First-principles data

When a (001) slab of yttrium gallium oxide YGaO₃ [C2/m] (thickness t = 6.0 Å) is calculated with PET-MAD-S 1.6 (machine-learned potential), the surface energy is 1.54 J/m².